DFT results

Within MACE-MPA-0 (machine-learned potential), PbSnSe$_2$ (space group R$\bar{3}$m, No. 166) is found to have a formation enthalpy of -0.5 eV per atom.